Computed values

| Formula | Symmetry | System | Method | Remark | Result |
|---|---|---|---|---|---|
| SnMoTi$_6$ | Pm-3, #200 | - | r2SCAN+SOC | - | electronic DOS in a window of about ±0.2 eV centered on the Fermi energy 1.719 states/eV per atom |
| BSi$_2$As | I-42d, #122 | +1.5% isotropic strain within the (001) plane | MACE-MPA-0 (machine-learned potential) | - | cell volume per atom 16.4 Å³ per atom |
| ScCuTe$_2$ | I-42d, #122 | - | PBEsol | - | enthalpy of formation -0.56 eV atom⁻¹ |
| WC-type ZrSe | - | - | r2SCAN | - | cell volume per atom 20.1 Å³ per atom |
| CdI2-type VI2 | P-3m1 | -1.5% uniaxial strain along [1-100] | LDA | - | lowest q = 0 optical phonon frequency ν$_{opt}$ (minus sign if imaginary) 96.87 cm⁻¹ |
| Mg$_4$GeSiO$_8$ | P3m1, #156 | - | HSE06 | - | theoretical smallest valence-to-conduction band gap at the same k-point 5.910 eV |
| CsK2Al3Bi3H3 | R3 | - | r2SCAN | - | direction-averaged hole mass m$_h$ (harmonic mean) 0.139 m_0; highest Gamma-point phonon wavenumber of the calculated cell 1604 cm⁻¹; ΔH$_{mix}$ relative to CsAlBiH (P3m1) and KAlBiH (P3m1) 5.204 meV/atom |
| Bi$_2$GaInMg$_4$N$_8$ | Pm, #6 | - | PBEsol | doubtful: two programs disagree under PBEsol | enthalpy of formation -0.19 eV atom⁻¹ |
| CsCP | R3m, #160 | - | PBEsol+D3(BJ) | - | cell volume per atom 36.6 Å³ per atom |
| InGa | Fd-3m | - | HSE06 | doubtful: it includes the strain energy of another functional's geometry | enthalpy of formation 0.08 eV atom⁻¹ |
| Ni$_2$CoGe$_3$ | P4/mmm, #123 | - | PET-OMat-S (machine-learned potential) | - | lowest q = 0 optical phonon frequency ν$_{opt}$ (minus sign if imaginary) 45.70 cm⁻¹ |
| Sc$_3$Cd$_3$P$_3$SeS$_2$ | Cm, #8 | - | BEEF-vdW | - | theoretical energy gap 1.96 eV |